Calculated properties

Sn2Ge2P2IBr, sheet / PBEsol (remark: doubtful) / E$_{vac}$ − E$_{VBM}$: 5.25 eV
Li2PbIn in P4/mmm / PBE / crystal density: 6.551 g/cm3 / mean nearest-neighbor separation: 3.026 Å / a-axis lattice constant: 5.020 Å / cell parameter along the c axis: 3.379 Å / mean In-site bond distance (CN = 8): 3.026 Å
CdHgTe2 in R3m / r2SCAN (remark: doubtful: the gap is so narrow that the bands may be crossed or inverted) / calculated band gap: 0.14 eV
Mo$_3$ReTe$_8$ in Imm2 / rev-vdW-DF2 / cell volume per atom: 25.4 A^3/atom